{"compound": "gas-phase abstraction Mo(N(CH3)2)4 + H → Mo(CH3NCH2)(N(CH3)2)3 + H2", "method": "ωB97M-V//ωB97X-D3(BJ)", "Eckart tunneling correction factor for the highest transition state at 100 °C": 1, "Eckart tunneling correction factor for the highest transition state at 200 °C": 1, "Eckart tunneling correction factor for the highest transition state at 300 °C": 1, "Eckart tunneling correction factor for the highest transition state at 400 °C": 1}
{"compound": "gas-phase reaction IrCl(CO)3 → IrCl(CO)2 + CO", "method": "r²SCAN+rVV10//PBE0-D3(BJ)", "remark": "not checked against measurements", "heat of reaction, ΔH, at 298 K [kJ/mol]": 149.9}
{"compound": "Si(111) terminated with 1 ML Cl (one per top Si atom) and carrying an extra 3.5 Cl/nm²", "system": "surface unit cell of 1.15 nm²", "method": "r²SCAN+rVV10", "remark": "a rebuilt layer, which a real surface needn't reach", "⟨q_Bader⟩ before modification, surface Si sites taking up 1 added Cl [e]": -0.01, "post-modification mean Bader charge of surface Si bound to 1 added Cl [e]": 0.29, "initial mean bond distance to back-bonded Si neighbours, intact bonds, for surface Si that takes up 1 added Cl [Å]": 2.354, "dbb(Si–Si), mean over intact back bonds, after modification, surface Si bonded to 1 added Cl [Å]": 2.330}
{"compound": "otherwise H-covered Ge(110)", "system": "reaction SiH2Cl* → SiH* + HCl(g) (elimination from an adsorbed fragment; the group's Cl leaves with one of its own H atoms) at two bonded surface atoms (Ge-SiH2Cl and Ge-H), 1.36 nm² cell", "method": "rev-vdW-DF2//r²SCAN+rVV10", "remark": "not checked against measurements", "energy change of reaction, final state = separated products [eV]": 2.43, "ΔEr to the adsorbed product state, prior to desorption [eV]": 2.15, "E_des of the gaseous product [eV]": 0.28}
{"compound": "isomerization of cyclic C5* to CCCCC* over Rh(211)", "system": "ring-C5: a ring of bare carbon atoms", "method": "harmonic transition-state theory on optB88-vdW//rev-vdW-DF2", "remark": "the same calculation in rev-vdW-DF2 missed its lab check on barriers; the surface itself rearranges", "log10(k1/s⁻¹), forward step, T = 200 °C": 7.5, "log10(k1/s⁻¹), forward step, T = 300 °C": 8.5, "log10(k1/s⁻¹), forward step, T = 400 °C": 9.3}
{"compound": "interstitial H near the Si(001)/Si4O5N2 interface", "system": "0.4 Å from interface 2 into the Si, q = +1: bonded to 1 Si, q = -1: bonded to 1 Si", "method": "HSE06", "remark": "one site in one model; this method missed its lab check", "Fermi level above the amorphous Si4O5N2 VBM at which charge states 0 and -1 have equal formation energy [eV]": 3.24, "(0/-1) charge transition level below the CBM of amorphous Si4O5N2 [eV]": 2.76}
{"compound": "amorphous HfO2 surface with an OH density of 6.7 nm⁻²", "system": "reaction O-H* + HfCp(NMe2)3 → O-Hf(C5H5)(NMe2)2* + HNMe2 (HfCp(NMe2)3 = (cyclopentadienyl)tris(dimethylamido)hafnium) at a full inhibitor layer of pyrrole (bound by pyrrole + OH* → C4H4N* + H2O; 3.3 per nm²), less one molecule per cell,, 1.19 nm² surface unit cell", "method": "rev-vdW-DF2//r²SCAN+rVV10", "remark": "not checked against measurements; one patch of a glass that a learned potential made; the separated products may be too high", "overall energy change of reaction from isolated reactants to isolated products [eV]": -0.87}
{"compound": "gaseous Al(AsH3)", "system": "name: (arsine)aluminium", "method": "CCSD(T)//ωB97X-D3(BJ)", "remark": "not checked against measurements", "vertical ionization energy [eV]": 5.54, "IE_ad [eV]": 5.42, "EA_v [eV]": 0.39, "EA_ad [eV]": 0.54, "anion vertical detachment energy [eV]": 0.64}
{"compound": "antipolar orthorhombic Pbca Hf0.5Zr0.5O2 with an yttrium cation fraction of 6.25% and a compensating oxygen-vacancy concentration of 1.56% of O sites", "system": "cell and ions relaxed to zero stress, single Hf15Zr15Y2O63 SQS cell", "method": "r²SCAN+rVV10", "cell volume normalised by the number of cation sites [Å^3]": 33.63}
{"compound": "a free-standing (100) film of 6 cation layers cut from θ (C2/m) Al2O3", "system": "indexed on a 11.8 × 2.9 × 5.6 Å cell, 2×1 cell, with 3 HF taken up on each face per 33 Å² cell", "method": "r²SCAN+rVV10", "remark": "not checked against measurements", "average bond length of surface F bonded to 1 cation [Å]": 1.79, "average atoms-in-molecules (AIM) charge per surface F atom bonded to 1 cation [e]": -0.84, "mean bond length of surface fluorine with 3 cation neighbours [Å]": 2.08, "mean QTAIM charge of surface F with 3 nearest-neighbour cations [e]": -0.90, "average Bader charge q of non-cation-bound FH at the surface [e]": -0.02, "mean bond length of surface oxygen with 3 cation neighbours [Å]": 1.82}
{"compound": "NH2* → NH* + H* on Ru(0001) precovered with 5.9 × 10¹⁴ NH cm⁻²", "system": "1.02 nm² surface supercell", "method": "harmonic transition-state theory on r²SCAN+rVV10//rev-vdW-DF2", "remark": "the same calculation in rev-vdW-DF2 missed its lab check on clean surfaces' barriers; the layer rearranges into a lower form than its reference; counts from the reactant's rearranged layer", "log10(k1/s⁻¹), forward step, T = 200 °C": 4.0, "log10(k1/s⁻¹), forward step, T = 300 °C": 5.6, "log10(k1/s⁻¹), forward step, T = 400 °C": 6.7}
{"compound": "Cl occupying the oxygen site in amorphous 1:1:4 In-Ga-Zn oxide", "system": "O site, pre-defect bonds 1.97/1.97 Å to Zn and 2.08/2.48 Å to In, EF = EC, vs. ½Cl2 and ½O2", "method": "HSE06 (relaxed in HSE06)", "remark": "a learned potential made the glass; not checked against measurements; one site in one model; includes a lasting rearrangement of the glass", "ΔEf (charge +1) [eV]": 1.13, "ΔEf (charge -1) [eV]": 3.11}
{"compound": "a-In2O3", "system": "O atom (neighbours In at 2.07 Å (which has 5 O), In at 2.17 Å (6 O), In at 2.24 Å (6 O); 2.66 Å from the defect) at an O vacancy (charge +2; the missing O was bonded to 4 In; nearest metals In at 2.1 Å, In at 2.2 Å, In at 2.3 Å, In at 2.7 Å and In at 3.5 Å)", "method": "r²SCAN ΔSCF", "remark": "not checked against measurements; a learned potential made the glass; the structure isn't a minimum in HSE06; includes a lasting rearrangement of the glass; without the cell's charged background, about 0.2 eV higher per unit of positive charge", "ΔEB(O 1s) with respect to the pristine-film O average [eV]": 0.12}
{"compound": "CuO", "space_group": "No. 131", "method": "rev-vdW-DF2", "remark": "not checked against measurements; open d shells are described poorly without a U", "Gibbs free energy of formation at 200 °C from solid Cu and O2 gas at 1 bar (harmonic approximation) [eV atom⁻¹]": -0.460, "Gibbs free energy of formation at 300 °C from solid Cu and O2 gas at 1 bar (harmonic approximation) [eV atom⁻¹]": -0.416, "Gibbs free energy of formation at 400 °C from solid Cu and O2 gas at 1 bar (harmonic approximation) [eV atom⁻¹]": -0.371}
{"compound": "free-standing (100) film of 6 cation layers cut from body-centred tetragonal (P42/mnm) GaN", "system": "planes indexed in a 5.5 × 5.5 × 3.2 Å lattice, (2×1) surface mesh, loading of 2 H2O/35 Å² on each face", "method": "r²SCAN+rVV10", "remark": "not checked against measurements", "effective coordination number (ECN) in cation layer 1 from the surface, top and bottom averaged": 3.9, "effective coordination number (ECN) in cation layer 2 from the surface, top and bottom averaged": 4.0, "effective coordination number (ECN) in cation layer 3 from the surface, top and bottom averaged": 4.0}
{"compound": "Ni2Si", "space_group": "Pnma", "system": "free-standing 0.35 nm thick (001) film, 6 atomic layers, both faces Ni-terminated and cut 0.64 Å above the next Si layer", "method": "PBEsol on rescaled r²SCAN geometries", "remark": "this method missed its lab check on elements' work functions", "Φ [eV]": 4.57}
{"compound": "reaction [WO2(OH)2(H2O)2] + H4SiO4 ⇌ [WO2(H3SiO4)(OH)(H2O)2] + H2O in aqueous solution", "system": "ligand, in any protonation state: silicate", "method": "r²SCAN-D4/SMD//B3LYP-D4 with no outer waters", "remark": "not checked against measurements, and ωB97M-V/SMD's mean absolute error on binding constants is 8.1 log units", "log K value for the reaction at 25 °C": 1.7}
{"compound": "orthorhombic Pca2_1 ZrO2 with Al and Ga on 6.25% and 6.25% of the cation sites and compensating V_O on 3.12% of the O sites", "system": "no applied stress, random alloy modelled by one Zr28Al2Ga2O62 SQS, single-domain, axis convention: 1 the longest axis, 3 parallel to P on the fluorite-referenced branch", "method": "HSE06", "remark": "not checked against measurements; the polar phase is strongly distorted", "stiffness tensor element c44 [GPa]": 66, "stiffness tensor element c55 [GPa]": 41, "stiffness tensor element c66 [GPa]": 64}
{"compound": "a-InGaZnO (In:Ga:Zn = 2:1:2)", "system": "O atom (of a hydroxyl; neighbours Zn at 2.09 Å (which has 4 O), In at 2.19 Å (6 O), In at 2.20 Å (6 O); H at 0.998 Å; 1.0 Å from the defect) at interstitial H (charge +1; as a hydroxyl; nearest metals In at 2.6 Å, Zn at 2.7 Å, In at 2.7 Å, In at 2.7 Å and In at 2.8 Å)", "method": "LAK with a full core hole on r²SCAN geometries", "remark": "such values missed their lab check; a learned potential made the glass", "chemical shift of the O K absorption edge onset vs. the same atom with the defect absent [eV]": 2.35, "O K-edge XANES centroid shift (same atom, with defect minus without) [eV]": 1.28}
{"compound": "amorphous InGaZnO4 (cooled at 270 K/ps)", "system": "O atom (bonded to 2 Ga; 2.90 Å from the defect) at an O vacancy holding one H (charge +1; as H on metal; the missing O was bonded to 2 In and 1 Zn; nearest metals Zn at 1.9 Å, In at 2.1 Å, In at 2.3 Å, Ga at 3.2 Å and Ga at 3.3 Å)", "method": "LAK on r²SCAN geometries", "remark": "such values missed their lab check; a learned potential made the glass", "NQCC C_Q for ¹⁷O [MHz]": 4.38}
{"compound": "gas-phase reaction Ni(MeCp)(allyl) → Ni(MeCp) + allyl", "method": "r²SCAN-D4//PBE0-D3(BJ)", "remark": "not checked against measurements", "bond-breaking enthalpy at 298 K [kJ/mol]": 352.1}
{"compound": "an isolated pair of neutral S and Sn atoms", "system": "lowest electronic state found, classical scattering by the repulsive part of the potential, by centre-of-mass energy", "method": "scalar-relativistic CCSD(T)", "remark": "not checked against measurements", "diffusion cross section at 100 eV [Å²]": 4.14, "diffusion cross section at 300 eV [Å²]": 2.48, "diffusion cross section at 1000 eV [Å²]": 1.31, "diffusion cross section at 3000 eV [Å²]": 0.631}
{"compound": "CHCHO* → HCO* + CH* on Co(0001)", "method": "harmonic transition-state theory on optB88-vdW//rev-vdW-DF2", "remark": "the same calculation in rev-vdW-DF2 missed its lab check on barriers", "log10(k1/s⁻¹), forward step, T = 200 °C": 5.7, "log10(k1/s⁻¹), forward step, T = 300 °C": 7.0, "log10(k1/s⁻¹), forward step, T = 400 °C": 7.9, "log10 of the reverse rate constant in s⁻¹ at 300 °C, per site at unit coverages": 8.4}
{"compound": "gas-phase dissociation SiF2(NEtMe) → SiF(NEtMe) + F", "method": "B2GP-PLYP-D3(BJ)//ωB97X-D3(BJ)", "remark": "not checked against measurements", "bond dissociation energy at 0 K [eV]": 4.48}
{"compound": "gaseous c-C3H6", "system": "name: cyclopropane", "method": "binary-encounter-Bethe (BEB) theory on Hartree-Fock orbitals with an ωB97M-V threshold", "maximum total electron-impact ionization cross section [Å²]": 7.85}
{"compound": "CaPd5", "space_group": "P6/mmm", "method": "r²SCAN", "remark": "not checked against measurements", "total Fermi surface area, summed over both spins [Å⁻²]": 31.9, "average carrier speed at the Fermi level [×10⁵ m/s]": 4.88, "g(EF), electronic density of states per atom at the Fermi level [states/(eV atom)]": 0.866}
{"compound": "Ta", "space_group": "Im-3m", "system": "in shear on (001) along [100], other stresses relaxed", "method": "r²SCAN", "d(Ta–Ta) (most elongated Ta–Ta bond, shear strain γ = 17.5%) [Å]": 3.042, "d(Ta–Ta) (most elongated Ta–Ta bond, shear strain γ = 21%) [Å]": 3.083, "d(Ta–Ta) (most elongated Ta–Ta bond, shear strain γ = 21.9%) [Å]": 3.094, "d(Ta–Ta) (most elongated Ta–Ta bond, shear strain γ = 22.3%) [Å]": 3.100}
{"compound": "the reaction SiI3N(C(CH3)(NCH3))(CH3)* → Me-amd* + SiI3* on Si-terminated MnP-type RhSi(011) (axes b < a < c)", "system": "Me-amd: N,N'-dimethylacetamidinate", "method": "harmonic transition-state theory on optB88-vdW//rev-vdW-DF2", "remark": "the same calculation in rev-vdW-DF2 missed its lab check on barriers; a lower, chelated state may have been missed; only an estimate, as no saddle converged; a reactant or product has no intact minimum; further bonds break past the saddle", "log10(k1/s⁻¹), forward step, T = 200 °C": 8.8, "log10(k1/s⁻¹), forward step, T = 300 °C": 9.7, "log10(k1/s⁻¹), forward step, T = 400 °C": 10.3}
{"compound": "gas-phase reaction MoH2Cp2 + C6H5OH → MoH(OC6H5)Cp2 + H2", "system": "second reactant: a molecular model of a phenolic hydroxyl; surface modeled: an oxidised carbon mask, or a resist", "method": "ωB97X-D3(BJ)", "change in entropy from reactants to products at 298 K and 1 bar [J/(mol K)]": -57.8, "ZPE correction to ΔH_rxn [kJ/mol]": -18.2}
{"compound": "adsorbed Ti(NH)F4 on N/Ti-terminated TiN(100)", "method": "RPBE//rev-vdW-DF2", "remark": "the same calculation in rev-vdW-DF2 missed its lab check", "ΔE_form (ref. Ti(s), HF(g), NH3(g), H2(g)) [eV]": -7.34}
{"compound": "interstitial O atom in the vicinity of the a-HfO2/a-InGaZnO4 interface", "system": "3.9 Å deep in the a-HfO2 layer measured from interface 1, with bonds to 3 Hf and 1 O when charged +2, and to 3 Hf when charged -2", "method": "TASK", "remark": "one site in one model; includes a wider rearrangement of the stack; the defect moves or rebonds away from this site; not converged with the cell's size; its depth differs with its charge; the same calculation in HSE06 missed its lab check", "effective correlation energy U_eff at charge state -1 [eV]": -0.82}
{"compound": "beta-Si3N4", "system": "C-C pair (CN–CSi), charge +1, C1 symmetry, local vibrational mode: the 2nd highest of 4, in a phonon gap", "method": "PBEsol at r²SCAN's lattice", "remark": "its lab check passed, but had no case like this; the structure may be metastable in r2SCAN", "harmonic vibrational frequency (84-site supercell, single k-point) [1/cm]": 801}